compound & case & functional & remark & activation barrier (from the adsorbed state) [eV] & transition-state energy (relative to the separated reactants) [eV] & reverse barrier (from the adsorbed products) [eV] & overall barrier (largest rise from any state to a later one, desorption included) [eV] \\
\hline
hydroxylated α-cristobalite SiO2(101) (4.9 OH/nm², single silanols) & etch step (*O)SiF3 + HF(g) + MeOH(g) → *OH + CH3OH(g) + SiF4(g) (HF breaking the last Si-O back bond, with MeOH as the proton's relay; once the site has reacted with 2 HF), 1.63 nm² cell & HSE06-D3(BJ)//r2SCAN+rVV10 with a CCSD(T) cluster correction & r2SCAN+rVV10 missed its lab check on barriers; the saddle may be that of another motion & 0.68 & -0.45 & 0.64 & 1.11 \\